We ran harmonic transition-state theory on r²SCAN+rVV10//rev-vdW-DF2 on the reaction CHC* → CH* + C* on Al/Cu-terminated η2-CuAl(001) (axes b < c < a) (remark: the same calculation in rev-vdW-DF2 missed its lab check on barriers; the surface itself rearranges) and found that its log10 of the rate constant of the forward reaction in s⁻¹ at 200 °C is -7.2, its log10 of the rate constant of the forward reaction in s⁻¹ at 300 °C is -3.8, its log10 of the rate constant of the forward reaction in s⁻¹ at 400 °C is -1.5 and its log10 of the reverse rate constant in s⁻¹ at 300 °C, per site at unit coverages is -1.2.
When the Zn_i defect in corundum-type Ga2O3 (charge +2, no free-carrier scattering, 1e20 defects/cm³, averaged over directions) is calculated with r²SCAN + T-matrix and Boltzmann transport (remark: this method missed its lab check on dopants that give free carriers; the defect's scattering is probably a little low), the κ_L at 200 K is 20.1 W/m·K, the κ_L at 400 K is 10.0 W/m·K and the κ_L at 600 K is 6.83 W/m·K.
We ran r²SCAN on r²SCAN+rVV10 geometries on an F atom (in F5Mo; bonded to Mo, and to In of the surface; F-Mo 1.93 Å, F-surface In 2.30 Å; one of 2 alike) of reacted MoF6 (split into F5MoO (with O from the slab, on In) and F (on In)) on In2O3(111) (bixbyite, clean surface) (coverage 0.56 per nm²) (remark: other products may be lower; less sure, as electrons probably drifted into a level that the hole pulls down) and found that its q_Bader(F) with the core hole (hole charge included) is 0.00 e and its Bader electron gain ΔN of the adsorbate in response to core ionization (overestimates the transferred charge) is 0.25.
We ran r²SCAN+rVV10 on the band of the O-H stretch of hydrogen-bonded OH bonded to Hf (one mode per cell) at the reacting site after the step O-Hf(C5H5)(NMe2)(OH)* + H2O → O-Hf(C5H5)(OH)2* + HNMe2 (earlier: HfCp(NMe2)3 binds at O-H and loses NMe2 as HNMe2, then H2O replaces the grafted group's NMe2 with OH, releasing HNMe2) on hydroxylated α-cristobalite SiO2(101) (single silanols, 4.9 OH/nm²) (1.6 nm² cell) (remark: not checked against measurements; the product may have lower forms) and found that its IR band intensity per simulation cell (electric field along the surface normal) is 70 km/mol.
We ran harmonic transition-state theory on optB88-vdW//rev-vdW-DF2 on the reaction Al(CH3CH(CH2)CH3)(MeCp)* → Al(MeCp)* + CH3CH(CH2)CH3* on Al-terminated D023-ZrAl3(110) (remark: the same calculation in rev-vdW-DF2 missed its lab check on barriers; the saddle has no imaginary mode on a rigid slab) and found that its log10 of the rate constant of the forward reaction in s⁻¹ at 200 °C is 10.1, its log10 of the rate constant of the forward reaction in s⁻¹ at 300 °C is 10.5, its log10 of the rate constant of the forward reaction in s⁻¹ at 400 °C is 10.7 and its log10 of the reverse rate constant in s⁻¹ at 300 °C, per site at unit coverages is 8.9.
When the product complex that precedes separation into W(OH)F5 and SiF(OSiH3)3 in the vapor-phase WF6 + Si(OH)(OSiH3)3 reaction (singlet; second reactant: a molecular model of a lone silanol; surface modeled: silica) is calculated with PW6B95-D3(BJ)//ωB97X-D3(BJ) (remark: not checked against measurements), the enthalpy relative to the separated reactants at 298 K is -74.7 kJ/mol.
We ran HSE06 ΔSCF on r²SCAN geometries on an O atom (of a hydroxyl; neighbours Zn at 1.98 Å (which has 4 O), Zn at 2.12 Å (4 O), Zn at 2.25 Å (3 O); H at 0.994 Å; 0.99 Å from the defect) at interstitial H (charge -1; as a hydroxyl; nearest metals Zn at 2.5 Å, Zn at 2.5 Å, Zn at 2.8 Å, Zn at 2.9 Å and Ga at 3.0 Å) in amorphous Ga-Zn mixed oxide with a molar Ga-to-Zn ratio of 1:5 (remark: a learned potential made the glass; metals trap two of the electrons, and in HSE06 such forms are almost never as stable as charge +1; includes a lasting rearrangement of the glass; without the cell's charged background, about 0.2 eV higher per unit of positive charge) and found that its oxygen 1s core-level binding energy minus its mean value in the film without defects is 1.67 eV.
We ran DD-RSH-CAM on the Pb_Ga defect in ordered Ga0.875Al0.125As in F-43m, No. 216 (an ordered alloy, on the 4a site with 4 As neighbours at a mean 2.46 Å) (remark: a charge may not be stable; this method missed its lab check) and found that its lowest stable charge state q is -1 e.
We ran r²SCAN+rVV10//rev-vdW-DF2 on the reaction Cu(P(CH3)3)(acac)* → Cu(P(CH3)3)* + acac* on Al-terminated θ-CuAl2(001) precovered with 5.5 CH3 per nm² (1.83 nm² cell, acac: acetylacetonate) (remark: the same calculation in rev-vdW-DF2 missed its lab check on clean surfaces' barriers; the surface itself rearranges; the layer rearranges into a higher form than its reference, and a lower one may exist; only an estimate, as no saddle converged; the clean surface's value is doubtful) and found that its transition-state energy relative to that on the clean surface, both referenced to the gas phase is 0.71 eV.
When Cl adsorbed on clean Au(111), coverage 6.9 nm⁻² (0.87 nm² cell) is calculated with r²SCAN+rVV10 (remark: a rebuilt layer, which a real surface needn't reach), the mean net atomic charge (Bader) before modification, surface Au that gains 1 added Cl neighbors is -0.03 e, the mean atoms-in-molecules (AIM) Bader charge after the modification for surface Au having 1 added Cl in its coordination shell is 0.15 e, the mean d(Au–Au) of intact back bonds, pre-modification, surface Au receiving 1 added Cl is 2.907 Å and the mean d(Au–Au) of intact back bonds, post-modification, surface Au with 1 added Cl is 2.886 Å.
We ran DD-r²SCAN + one-dimensional multiphonon theory with HSE06 coupling on the (V_N + C_Si) complex in beta-N4Si3 (on the N site with 3 Si neighbours at a mean 1.73 Å, net spin 0 μB at charge +1 and 1 μB at charge 0) (remark: such values missed their lab check badly, and real capture can be far faster) and found that its σ_p (direct multiphonon, 300 K, q = 0) is 5.4e-22 cm².
We ran optB88-vdW//rev-vdW-DF2 on SiH4 adsorbed on Ru/Si-terminated CsCl-type RuSi(110) precovered with 3.1 PF3 per nm² (0.97 nm² cell) (remark: the same calculation in rev-vdW-DF2 missed its lab check on clean surfaces; an adsorbed state may be short-lived; it may split as it lands) and found that its weakening of adsorption relative to the clean surface (positive if weaker) is 0.26 eV.
When the (H_i + F_O) complex in HfO2 in Pca2_1, No. 29 (charge -1, spin 1/2, on the O site with 3 Hf at a mean 2.10 Å, about C1 symmetry, nucleus: Hf with 1 H at 1.98 Å, 6 O at 2.07 to 2.58 Å and 1 F at 2.54 Å, with the most spin) is calculated with HSE (remark: hardly checked against measurements for such a metal; this charge is never the stable one; the electron may be partly the host's own; the orbital term is left out, and may be large; the isotropic part lacks core polarization), the isotropic hyperfine coupling constant of ¹⁷⁷Hf is 39.9 MHz and the ¹⁷⁷Hf anisotropic hyperfine parameter b (A∥ = a + 2b) is 6.10 MHz.
When the oxo-transfer reaction MoBr4 + N2O → MoOBr4 + N2 in the gas phase is calculated with ωB97M-V//ωB97X-D3(BJ) (remark: spin-contaminated), the Eckart tunnelling factor κ for the highest singlet-path TS at 100 °C is 2.7, the Eckart tunnelling factor κ for the highest singlet-path TS at 200 °C is 1.8, the Eckart tunnelling factor κ for the highest singlet-path TS at 300 °C is 1.5 and the Eckart tunnelling factor κ for the highest singlet-path TS at 400 °C is 1.3.
When the etch step F(g) → F (on its neighbour Si), with none of the surface's bonds parted (the first reaction of F• near the Si-Si dimer bond of (*Si)2(*SiI)SiI) on Si(100)-(2×1) slab fully I-capped at the dimers, one I per dimer atom (1.18 nm² cell) is calculated with HSE06-D3(BJ)//r²SCAN+rVV10 (remark: this method missed its lab check on barriers; a barrierless path may exist; a higher saddle may lie on the way; another bond may react more easily; includes the strain of a crowded layer; its electronic state is in doubt; semilocal DFT tends to lower or remove radicals' barriers; the etchant has already bound at the start; the path was followed in a higher electronic state; the saddle covers only part of the step; the saddle may be that of another motion), the reverse barrier is 0.47 eV.
We ran rev-vdW-DF2 with HSE06 band edges on interstitial Ta in 2H-MoTe2 in P63/mmc (with the pure elements as reservoirs) (remark: a lower state may be missing; not converged with the cell's size; not checked against measurements) and found that its defect formation energy at mid-gap is 1.86 eV and its q minimizing the formation energy E_f(q) at E_F = E_g/2 above the VBM is 0.00 e.
We ran rev-vdW-DF2 on atomic B on the Si/Ti-terminated C54-TiSi2(131) surface (axes a < b < c, 1.4 B atoms/nm², most stable site) and found that its largest shift in a host atom's position is 0.45 Å and its energy penalty for host lattice deformation is 0.90 eV.
We ran HSE06 ΔSCF on r²SCAN+rVV10 geometries on an O atom (in CH3AlClO3; bonded to 2 O; accepting an H bond from O) of the adsorbed product of the step O-AlMeCl* + O3 → O-AlCl(OOOMe)* (earlier: AlMe2Cl monomer binds at O-H and loses Me as CH4) on hydroxylated α-Al2O3 (0001) facet with bridge-bonded OH at a surface concentration of 15.3/nm² (coverage 0.73 per nm²) (remark: not checked against measurements; the product may have lower forms; less sure, as electrons probably drifted into a level that the hole pulls down) and found that its ΔBE O 1s (ref. O bonded to 2 O in gas-phase O3) is -8.71 eV.
When an O atom (bonded to 2 In and 2 Zn; to 3 In and 1 Zn without the defect; 2.17 Å from the defect) at an O vacancy with one H 3.4 Å away (charge -1; as H on metal; the missing O was bonded to 3 In and 1 Zn; the metals nearest to the vacant site are In at 1.7 Å, Zn at 2.0 Å, Zn at 2.2 Å, Zn at 2.7 Å and Zn at 3.0 Å) in amorphous In-Zn mixed oxide with a molar In-to-Zn ratio of 1:3 is calculated with r²SCAN (remark: such values missed their lab check; a learned potential made the glass; it may ionize in a larger cell; metals trap two of the electrons, and in HSE06 such forms are almost never as stable as charge +1), the ¹⁷O QCC (C_Q) is 3.85 MHz and the asymmetry parameter of the nuclear quadrupole interaction is 0.18.
We ran r²SCAN on r²SCAN+rVV10 geometries on an N atom (bonded to 2 C and Hf; one of 3 alike) of intact adsorbed Hf(NMe2)4 on Si0.5Ge0.5(100) with every Si–Ge dimer saturated by OH (on Si) and H (on Ge), adjacent dimers in a row oppositely oriented (coverage 0.82 per nm²) (remark: one random arrangement of the alloy; at best metastable, as a reacted form is lower) and found that its Bader effective charge of nitrogen in the ground state is -1.29 e, its q_Bader(N) with the core hole (hole charge included) is -1.20 e, its Bader electron gain ΔN of the adsorbate in response to core ionization (overestimates the transferred charge) is 0.12 and its highest minus lowest initial-state N 1s core-level shift (CLS) among like atoms is 0.32 eV.
We ran r²SCAN on S segregated to the Σ3 (111)[1-10] symmetric tilt GB in body-centred cubic W (interstitial, 1.44 solute atoms per nm²) and found that its closest S-W approach is 2.25 Å, its net Bader charge of the S solute atom is -1.25 e and its Δδ_n (normal expansion, relative to clean GB) is 0.12 Å.
We ran LAK on r²SCAN geometries on an O atom (bonded to 1 In, 1 Ga and 2 Zn; 3.16 Å from the defect) at an O vacancy holding one H (charge -1; as H on metal; the missing O was bonded to 2 In and 2 Zn; nearest metals Zn at 1.7 Å, Zn at 2.0 Å, In at 2.3 Å, In at 2.4 Å and Ga at 3.5 Å) in amorphous InGaZnO_x (In/Ga/Zn molar ratio 5/1/3) (remark: such values missed their lab check; a learned potential made the glass; it may ionize in a larger cell; metals trap two of the electrons, and in HSE06 such forms are almost never as stable as charge +1) and found that its ¹⁷O QCC (C_Q) is -3.33 MHz.
We ran RPBE on rescaled r²SCAN geometries on He bound to the Mo vacancy in AlMo3 in Pm-3n, No. 223 (He next to 10 Mo and 4 Al) (remark: not checked against measurements) and found that its ZPE-uncorrected E_bind(He_i–vacancy) with attraction taken as positive is 3.56 eV and its He–vacancy binding energy (relative to interstitial He, positive for attraction, with r2SCAN ZPE correction) is 3.57 eV.
We ran r²SCAN on an O atom (of a hydroxyl; neighbours Ga at 1.94 Å (which has 5 O), In at 2.26 Å (4 O), In at 2.50 Å (6 O); H at 0.983 Å; 0.98 Å from the defect) at interstitial H (charge -1; as a hydroxyl; nearest metals Ga at 2.5 Å, In at 2.7 Å, In at 2.8 Å, In at 3.0 Å and In at 3.1 Å) in amorphous In-Ga oxide (In:Ga = 2:1) (remark: such values missed their lab check; a learned potential made the glass; it may ionize in a larger cell; metals trap two of the electrons, and in HSE06 such forms are almost never as stable as charge +1; includes a lasting rearrangement of the glass) and found that its ¹⁷O QCC (C_Q) is -5.79 MHz and its asymmetry parameter of the nuclear quadrupole interaction is 0.34.
We ran r²SCAN+rVV10//rev-vdW-DF2 on the reaction Rh(hfac)(CO)2* → Rh(CO)2* + hfac* on Rh(211) precovered with 1.1 hfac per nm² (1.78 nm² cell, hfac: hexafluoroacetylacetonate) (remark: the same calculation in rev-vdW-DF2 missed its lab check on clean surfaces' barriers; DFT didn't follow the whole path; the slab's lower magnetic state isn't used; it binds differently on the clean surface; the clean surface's value is doubtful) and found that its transition-state energy relative to that on the clean surface, both referenced to the gas phase is 1.59 eV.
We ran HSE on the (B_N + B_N) complex in h-BN (at the measured lattice, charge -1, spin 1/2, about Cs symmetry, nucleus: B with 2 N at 1.43 to 1.44 Å and 1 B at 1.60 Å, 1.6 Å from the atom with the most spin, mean of 2 alike) and found that its ¹¹B quadrupolar coupling constant C_Q is 4.23 MHz, its nuclear quadrupole coupling asymmetry η is 0.33, its spin-up minus spin-down electron count in the atom's Voronoi cell is 0.067 electrons, its local s-channel spin population (PAW-sphere projection) is 0.004 electrons and its integrated p spin density inside the atomic PAW sphere is 0.031 electrons.
When an O atom (neighbours Ga at 1.82 Å (which has 4 O), Ga at 1.87 Å (4 O), Ga at 2.06 Å (5 O)) in amorphous Ga-Zn mixed oxide with a molar Ga-to-Zn ratio of 5:1 (defect-free, quenched sample 3, 1 eV broadening, energy scale calibrated to ZnO's measured peak) is calculated with r²SCAN with half a core hole (remark: such values missed their lab check; a learned potential made the glass), the rising-edge energy at 0.25 Mb in the O K-edge absorption spectrum is 532.80 eV, the normalized first moment of the O K-edge XAS spectrum over 528–548 eV is 539.22 eV, the O K-edge NEXAFS peak position (1st of 3) is 534.8 eV, the photon energy of O K-edge absorption peak 2 of 3 is 537.2 eV and the position of the 3rd of 3 oxygen K-edge X-ray absorption peaks is 541.0 eV.
When a Ga atom (bonded to 4 O; 3.69 Å from the defect) at an O vacancy (charge 0; the missing O was bonded to 3 Ga; nearest metals Ga at 1.4 Å, Ga at 1.7 Å, Ga at 2.8 Å, Ga at 3.1 Å and Ga at 3.3 Å) in amorphous In-Ga mixed oxide with a molar In-to-Ga ratio of 1:5 is calculated with r²SCAN (remark: such values missed their lab check; a learned potential made the glass; includes a lasting rearrangement of the glass), the ⁷¹Ga QCC (C_Q) is 13.7 MHz and the asymmetry parameter of the nuclear quadrupole interaction is 0.50.
We ran r²SCAN on the (La_Hf + F_O) complex in ordered Hf0.5Zr0.5O2 in Pc, No. 7 (an ordered alloy, in its lowest form at each charge) (remark: its two charges lie on unlike sites or axes; not checked against measurements) and found that its transition level ε(-/0) measured from the VBM is 4.43 eV, its ∂(ε(0/-1) − E_VBM)/∂P is 17 meV/GPa and its pressure coefficient of the (0/-1) transition level relative to the conduction band, as depth below the CBM is -4 meV/GPa.
We ran r²SCAN molecular dynamics on a recoiling Te atom in Sb2Te3 (tetradymite structure, bonded to 3 Sb, 140-atom cell at 0 K, at r2SCAN+rVV10's lattice, kicked along [-0.48 1 -0.52 -0.01], 46° from pointing at a bonded neighbour, on a line that passes 0.2 Å from the Te atom 4.3 Å ahead, one trajectory after a recoil of 14.3 eV) and found that its distance between the recoiling atom and its original site 884.17 fs into the recoil is 4.04 Å.
When the reaction Ru(hfac)2(CO)2* → Ru(CF3C(O)CC(CF3)O)(hfac)(CO)2* + H* on Ru(0001) precovered with 3.8 CO per nm² (1.59 nm² cell, hfac: hexafluoroacetylacetonate) is calculated with harmonic transition-state theory on optB88-vdW//rev-vdW-DF2 (remark: the same calculation in rev-vdW-DF2 missed its lab check on clean surfaces' barriers; the barrier may be too high, as the path starts above the reactants' lowest state; any barrier to entering the layer is left out; may be too fast, as any rise to the separated fragments isn't counted), the common logarithm of the reaction probability per surface collision from the gas phase at 300 °C, layer blocking not included is 0.0.
When the reaction Si2H6(g) → SiH3* + SiH3* (dissociative adsorption) at two atoms of one trimer (bare As and bare As) on bare InAs(111)B-(2×2) (1.92 nm² cell) is calculated with transition-state theory on HSE06-D3(BJ)//r²SCAN+rVV10 (remark: r2SCAN+rVV10 missed its lab check on barriers), the log10 of the reaction rate per free site in s⁻¹ from the gas at 1 Torr and 400 °C is -8.0, the log10 of the reaction rate per free site in s⁻¹ from the gas at 1 Torr and 550 °C is -6.1, the log10 of the reaction rate per free site in s⁻¹ from the gas at 1 Torr and 700 °C is -4.7, the log10 k (s⁻¹) for barrier crossing from the adsorbed state, 400 °C is -2.4, the log10 k (s⁻¹) for barrier crossing from the adsorbed state, 550 °C is 0.3 and the log10 k (s⁻¹) for barrier crossing from the adsorbed state, 700 °C is 2.2.